First-principles data

| crystal | space group | case | experimental value | functional | remark | formation energy from the elements [eV atom⁻¹] |
|---|---|---|---|---|---|---|
| NaCl-type thorium mononitride | - | - | formation enthalpy = -93.5 kcal/mol (single crystal, 298 K) | r²SCAN+SOC | doubtful: it includes the strain energy of another functional's geometry | -1.73 |
| PtVMoSe₆ | Cm | isolated sheet, 1 layer | - | r²SCAN+rVV10 | - | -0.49 |
| TaMo5 | P-3m1 | - | - | r²SCAN+D3(BJ)-ATM+SOC | doubtful: it includes the strain energy of another functional's geometry | -0.09 |
| LuIn₅C₃At₆ | P31m | - | - | r²SCAN+D3(BJ) | - | 0.00 |
| Ti₂VSi₆ | C222 | - | - | DFT-PBEsol | - | -0.64 |
| HfPtSe₃Te | C2/m | - | - | DFT (LDA) | doubtful: it includes the strain energy of another functional's geometry | -0.71 |
| W₈Ru | I4/mmm | - | - | hybrid DFT (HSE06) | doubtful: it includes the strain energy of another functional's geometry | 0.10 |
| RuAl3 | P42/mnm | - | - | TPSS | doubtful: it includes the strain energy of another functional's geometry | -0.41 |